Computed values

In$_{7}$As$_{5}$S$_{3}$ (R3m, No. 160) by r²SCAN -> density 4.98 g/cm³, energy above competing phases 32 meV/atom, cohesive energy 3.15 eV/atom
Co$_{2}$BC (Amm2, No. 38) by r²SCAN -> volume 7.8 Å³/atom
CsPdH$_{3}$ (Immm, No. 71) by r2SCAN+rVV10 -> density 4.15 g/cm³, energy above competing phases 68 meV/atom, cohesive energy 2.66 eV/atom
LuAgMgTe$_{3}$ (R3m, No. 160) by Boltzmann equation in r2SCAN -> mean width of the phonons, as a share of their frequency, at 300 K by the Boltzmann equation in r2SCAN 11.13 %